{"formula": "In-Ga-Zn oxide (amorphous, 5:1:6 metal atomic ratio)", "case": "O atom (bonded to 2 In, 1 Ga and 1 Zn; to 3 In and 1 Ga without the defect; 2.76 Å from the defect) at an O vacancy holding one H (charge +1; as H on metal; the missing O was bonded to 2 In and 1 Ga; nearest metals Ga at 1.8 Å, In at 2.5 Å, In at 2.5 Å, Zn at 3.2 Å and In at 3.6 Å)", "xc": "r2SCAN meta-GGA", "remark": "such values missed their lab check; a learned potential made the glass", "quadrupole coupling C_Q of ¹⁷O [MHz]": -4.17, "field-gradient asymmetry η": 0.53}